Computed values

r²SCAN+U predicts that FeIn2AlO6 in R3 (at 600 K) has a lattice heat conductivity of 5.0 W/(m·K), an isotopically pure lattice thermal conductivity of 5.0 W/(m·K), a lattice thermal conductivity κL for 100 nm grains of 3.4 W/(m·K), a thermal diffusivity of the lattice of 1.4 mm²/s, a constant-volume volumetric heat capacity ρc_v of 3.55 MJ/(m³ K) and a heat-capacity-weighted relative anharmonic linewidth (% of phonon frequency) of 4.0. r²SCAN predicts that YAlO2S in P4mm (at a temperature of 300 K) has a lattice heat conductivity of 24 W/(m·K), an isotopically pure lattice thermal conductivity of 24 W/(m·K), a lattice thermal conductivity κL for 100 nm grains of 13 W/(m·K), a thermal diffusivity of the lattice of 11 mm²/s, a constant-volume volumetric heat capacity ρc_v of 2.20 MJ/(m³ K) and a heat-capacity-weighted relative anharmonic linewidth (% of phonon frequency) of 0.98.